Computed values

crystal  symmetry  system  theory  energy of formation [eV]
TaW2N3  P3m1  neutral W vacancy (site 3 of 4), 48-atom cell, from the pure elements  PET-OMat-S (machine-learned potential)  1.20